Relaxed structures from a DFT study of Zr(CH3)Cl3 adsorbed on Al-terminated D023-ZrAl3(110)

They can include metastable forms and reference structures, such as a clean host or a free molecule. Learned potentials proposed many of the starting structures, and made any amorphous part.

A slab (Al66CCl3H3Zr19), relaxed in rev-vdW-DF2 with the first 48 atoms held:
92
Lattice="12.1265 0 0 -0.2084 12.1247 0 0 0 25" pbc="T T F"
Al 6.063 0 6
Al 0.993 1.01 6
Al 8.05 2.021 6
Al 2.979 3.031 6
Al 10.036 4.042 6
Al 4.966 5.052 6
Al -0.104 6.062 6
Al 6.952 7.073 6
Al 1.882 8.083 6
Al 8.938 9.094 6
Al 3.869 10.104 6
Al 10.925 11.114 6
Al 3.529 0.505 7.417
Zr 10.662 1.439 7.417
Zr 5.437 2.602 7.417
Al 0.444 3.537 7.417
Al 7.502 4.546 7.417
Zr 2.508 5.481 7.417
Zr 9.41 6.644 7.417
Al 4.416 7.579 7.417
Al 11.474 8.588 7.417
Zr 6.481 9.523 7.417
Zr 1.256 10.685 7.417
Al 8.389 11.62 7.417
Al 6.063 0 8.834
Al 0.993 1.01 8.834
Al 8.05 2.021 8.834
Al 2.979 3.031 8.834
Al 10.036 4.042 8.834
Al 4.966 5.052 8.834
Al -0.104 6.062 8.834
Al 6.952 7.073 8.834
Al 1.882 8.083 8.834
Al 8.938 9.094 8.834
Al 3.869 10.104 8.834
Al 10.925 11.114 8.834
Zr 3.451 0.581 10.25
Al 10.584 1.516 10.25
Al 5.515 2.525 10.25
Zr 0.522 3.46 10.25
Zr 7.423 4.623 10.25
Al 2.43 5.558 10.25
Al 9.488 6.567 10.25
Zr 4.495 7.502 10.25
Zr 11.396 8.665 10.25
Al 6.403 9.599 10.25
Al 1.334 10.608 10.25
Zr 8.467 11.543 10.25
Al 8.041 2.023 11.56
Al 10.04 4.04 11.583
Al -0.105 6.06 11.629
Al 1.879 8.089 11.559
Al 3.873 10.106 11.58
Al 5.851 12.12 11.58
Al 1.009 1.036 11.72
Al 2.953 3.02 11.723
Al 4.957 5.05 11.685
Al 6.94 7.055 11.712
Al 8.954 9.102 11.703
Al 10.93 11.12 11.676
Zr 10.638 1.458 13.031
Zr 5.433 2.581 13.037
Zr 2.482 5.511 13.046
Zr 6.478 9.525 13.05
Zr 1.278 10.688 13.035
Zr 9.426 6.618 13.101
Al 11.426 8.657 13.341
Al 3.451 0.582 13.43
Al 0.454 3.534 13.408
Al 7.414 4.599 13.371
Al 4.5 7.507 13.42
Al 8.46 11.545 13.409
Al 8.017 1.979 14.194
Al 1.925 8.117 14.188
Al 3.885 10.109 14.232
Al 5.85 12.108 14.232
Al 9.989 3.962 14.316
Al -0.066 6.121 14.441
Al 10.954 11.147 14.443
Al 0.985 1.052 14.542
Al 2.934 3.038 14.545
Al 4.927 5.023 14.461
Al 6.952 7.099 14.599
Al 8.925 9.104 14.556
Zr 9.65 6.467 16.074
C -0.1 6.389 16.609
Cl 9.767 4.048 16.742
H 0.685 5.618 16.704
H 0.37 7.372 16.76
Cl 7.227 6.511 16.903
Cl 9.71 8.861 16.86
H 11.41 6.198 17.524

A slab (Al66CCl3H3Zr19), relaxed in rev-vdW-DF2 with the first 48 atoms held:
92
Lattice="12.1265 0 0 -0.2084 12.1247 0 0 0 25" pbc="T T F"
Al 6.063 0 6
Al 0.993 1.01 6
Al 8.05 2.021 6
Al 2.979 3.031 6
Al 10.036 4.042 6
Al 4.966 5.052 6
Al -0.104 6.062 6
Al 6.952 7.073 6
Al 1.882 8.083 6
Al 8.938 9.094 6
Al 3.869 10.104 6
Al 10.925 11.114 6
Al 3.529 0.505 7.417
Zr 10.662 1.439 7.417
Zr 5.437 2.602 7.417
Al 0.444 3.537 7.417
Al 7.502 4.546 7.417
Zr 2.508 5.481 7.417
Zr 9.41 6.644 7.417
Al 4.416 7.579 7.417
Al 11.474 8.588 7.417
Zr 6.481 9.523 7.417
Zr 1.256 10.685 7.417
Al 8.389 11.62 7.417
Al 6.063 0 8.834
Al 0.993 1.01 8.834
Al 8.05 2.021 8.834
Al 2.979 3.031 8.834
Al 10.036 4.042 8.834
Al 4.966 5.052 8.834
Al -0.104 6.062 8.834
Al 6.952 7.073 8.834
Al 1.882 8.083 8.834
Al 8.938 9.094 8.834
Al 3.869 10.104 8.834
Al 10.925 11.114 8.834
Zr 3.451 0.581 10.25
Al 10.584 1.516 10.25
Al 5.515 2.525 10.25
Zr 0.522 3.46 10.25
Zr 7.423 4.623 10.25
Al 2.43 5.558 10.25
Al 9.488 6.567 10.25
Zr 4.495 7.502 10.25
Zr 11.396 8.665 10.25
Al 6.403 9.599 10.25
Al 1.334 10.608 10.25
Zr 8.467 11.543 10.25
Al 6.077 0.005 11.618
Al 8.055 2.029 11.56
Al 10.039 4.038 11.587
Al -0.105 6.058 11.584
Al 1.873 8.08 11.555
Al 3.864 10.096 11.605
Al 1.002 1.016 11.707
Al 2.981 3.028 11.692
Al 4.984 5.059 11.703
Al 6.939 7.063 11.718
Al 8.947 9.107 11.717
Al 10.919 11.099 11.705
Zr 5.455 2.595 13.041
Zr 9.425 6.626 13.04
Zr 6.463 9.537 13.041
Zr 1.262 10.67 13.04
Zr 10.693 1.426 13.069
Zr 2.517 5.46 13.051
Al 3.522 0.511 13.187
Al 7.447 4.61 13.406
Al 4.479 7.515 13.409
Al 11.406 8.642 13.407
Al 8.442 11.563 13.402
Al 0.546 3.432 13.467
Al 8.083 2.041 14.195
Al 10.058 4.035 14.238
Al -0.099 6.042 14.233
Al 1.861 8.05 14.185
Al 3.877 10.049 14.334
Al 5.894 12.115 14.375
Al 5 5.079 14.509
Al 6.954 7.075 14.526
Al 8.931 9.094 14.525
Al 10.886 11.079 14.502
Al 3.02 3.086 14.609
Al 0.998 0.956 14.692
Zr 3.479 0.541 15.999
Cl 5.958 0.423 16.732
Cl 3.281 10.227 16.71
C 1.203 0.517 16.841
H 0.316 1.174 16.922
Cl 3.429 2.872 17.004
H 0.657 11.606 16.984
H 1.79 0.814 17.737

A slab (Al66CCl3H3Zr19), relaxed in rev-vdW-DF2 with the first 48 atoms held:
92
Lattice="12.1265 0 0 -0.2084 12.1247 0 0 0 25" pbc="T T F"
Al 6.063 0 6
Al 0.993 1.01 6
Al 8.05 2.021 6
Al 2.979 3.031 6
Al 10.036 4.042 6
Al 4.966 5.052 6
Al -0.104 6.062 6
Al 6.952 7.073 6
Al 1.882 8.083 6
Al 8.938 9.094 6
Al 3.869 10.104 6
Al 10.925 11.114 6
Al 3.529 0.505 7.417
Zr 10.662 1.439 7.417
Zr 5.437 2.602 7.417
Al 0.444 3.537 7.417
Al 7.502 4.546 7.417
Zr 2.508 5.481 7.417
Zr 9.41 6.644 7.417
Al 4.416 7.579 7.417
Al 11.474 8.588 7.417
Zr 6.481 9.523 7.417
Zr 1.256 10.685 7.417
Al 8.389 11.62 7.417
Al 6.063 0 8.834
Al 0.993 1.01 8.834
Al 8.05 2.021 8.834
Al 2.979 3.031 8.834
Al 10.036 4.042 8.834
Al 4.966 5.052 8.834
Al -0.104 6.062 8.834
Al 6.952 7.073 8.834
Al 1.882 8.083 8.834
Al 8.938 9.094 8.834
Al 3.869 10.104 8.834
Al 10.925 11.114 8.834
Zr 3.451 0.581 10.25
Al 10.584 1.516 10.25
Al 5.515 2.525 10.25
Zr 0.522 3.46 10.25
Zr 7.423 4.623 10.25
Al 2.43 5.558 10.25
Al 9.488 6.567 10.25
Zr 4.495 7.502 10.25
Zr 11.396 8.665 10.25
Al 6.403 9.599 10.25
Al 1.334 10.608 10.25
Zr 8.467 11.543 10.25
Al 6.065 0.005 11.581
Al 8.044 2.018 11.58
Al 10.04 4.036 11.562
Al -0.103 6.066 11.603
Al 1.878 8.082 11.59
Al 3.876 10.099 11.558
Al 0.99 1.004 11.681
Al 2.967 3.023 11.698
Al 4.981 5.076 11.726
Al 6.961 7.077 11.682
Al 8.964 9.108 11.722
Al 10.911 11.089 11.721
Zr 10.639 1.437 13.036
Zr 5.438 2.604 13.047
Zr 9.436 6.617 13.041
Zr 6.484 9.545 13.036
Zr 1.282 10.658 13.037
Zr 2.489 5.495 13.107
Al 4.498 7.528 13.347
Al 3.464 0.571 13.395
Al 0.495 3.454 13.363
Al 7.401 4.629 13.445
Al 11.461 8.6 13.426
Al 8.464 11.547 13.426
Al 6.069 0.021 14.232
Al 8.031 2.023 14.232
Al 9.996 4.009 14.195
Al 3.903 10.143 14.192
Al 1.941 8.144 14.327
Al 0.967 0.968 14.449
Al 11.97 6.012 14.365
Al 3.005 2.992 14.55
Al 6.994 7.111 14.453
Al 8.98 9.091 14.544
Al 10.93 11.078 14.542
Al 4.939 5.049 14.666
Zr 2.439 5.608 16.092
Cl 2.484 8.021 16.746
C 4.797 5.545 16.768
Cl -0.011 5.692 16.757
Cl 2.479 3.205 16.896
H 5.153 6.575 16.921
H 5.646 4.861 16.95
H 4.139 5.3 17.64

A slab (Al66CCl3H3Zr19), relaxed in rev-vdW-DF2 with the first 48 atoms held:
92
Lattice="12.1265 0 0 -0.2084 12.1247 0 0 0 25" pbc="T T F"
Al 6.063 0 6
Al 0.993 1.01 6
Al 8.05 2.021 6
Al 2.979 3.031 6
Al 10.036 4.042 6
Al 4.966 5.052 6
Al -0.104 6.062 6
Al 6.952 7.073 6
Al 1.882 8.083 6
Al 8.938 9.094 6
Al 3.869 10.104 6
Al 10.925 11.114 6
Al 3.529 0.505 7.417
Zr 10.662 1.439 7.417
Zr 5.437 2.602 7.417
Al 0.444 3.537 7.417
Al 7.502 4.546 7.417
Zr 2.508 5.481 7.417
Zr 9.41 6.644 7.417
Al 4.416 7.579 7.417
Al 11.474 8.588 7.417
Zr 6.481 9.523 7.417
Zr 1.256 10.685 7.417
Al 8.389 11.62 7.417
Al 6.063 0 8.834
Al 0.993 1.01 8.834
Al 8.05 2.021 8.834
Al 2.979 3.031 8.834
Al 10.036 4.042 8.834
Al 4.966 5.052 8.834
Al -0.104 6.062 8.834
Al 6.952 7.073 8.834
Al 1.882 8.083 8.834
Al 8.938 9.094 8.834
Al 3.869 10.104 8.834
Al 10.925 11.114 8.834
Zr 3.451 0.581 10.25
Al 10.584 1.516 10.25
Al 5.515 2.525 10.25
Zr 0.522 3.46 10.25
Zr 7.423 4.623 10.25
Al 2.43 5.558 10.25
Al 9.488 6.567 10.25
Zr 4.495 7.502 10.25
Zr 11.396 8.665 10.25
Al 6.403 9.599 10.25
Al 1.334 10.608 10.25
Zr 8.467 11.543 10.25
Al 6.082 0.007 11.64
Al 8.054 2.03 11.558
Al 10.04 4.04 11.585
Al -0.105 6.059 11.584
Al 1.874 8.079 11.556
Al 3.866 10.096 11.6
Al 1.001 1.014 11.703
Al 2.978 3.024 11.698
Al 4.982 5.059 11.701
Al 6.939 7.064 11.718
Al 8.945 9.108 11.719
Al 10.917 11.098 11.707
Zr 5.456 2.597 13.036
Zr 9.425 6.629 13.039
Zr 6.463 9.538 13.04
Zr 1.261 10.67 13.04
Zr 10.691 1.427 13.066
Zr 2.518 5.455 13.058
Al 3.531 0.5 13.176
Al 7.446 4.614 13.405
Al 4.48 7.512 13.401
Al 11.404 8.645 13.41
Al 8.426 11.572 13.414
Al 0.546 3.435 13.475
Al 8.084 2.046 14.184
Al 10.06 4.038 14.236
Al -0.101 6.042 14.234
Al 1.857 8.047 14.188
Al 3.875 10.029 14.325
Al 6.056 0.004 14.427
Al 5 5.082 14.508
Al 6.953 7.077 14.527
Al 8.929 9.1 14.528
Al 10.892 11.08 14.515
Al 3.029 3.066 14.619
Al 0.979 0.962 14.664
Zr 3.607 0.496 15.99
H 6.708 11.981 16.534
C 5.961 0.416 16.585
Cl 3.457 10.171 16.711
H 6.213 1.461 16.809
Cl 1.232 0.526 17.002
Cl 3.669 2.814 16.992
H 5.278 12.084 17.482
